Computed values

With DFT-PBEsol, we obtain for LaAu5 intermetallic in P4/mmm, tetragonal a DOS within ~0.2 eV of EF of 0.361 states/eV per atom, a shear modulus (VRH average) of 26.16 GPa, a Young's modulus E in the Hill approximation of 73.18 GPa, an elastic tensor component C11 of 124.9 GPa, an elastic tensor component C12 of 109.4 GPa and an elastic tensor component C13 of 115.3 GPa. With GFN1-xTB (tight binding), we obtain for AsIn4NP2 in P-4m2, tetragonal a lowest q = 0 optical phonon frequency ν_opt (minus sign if imaginary) of 24.59 cm^-1.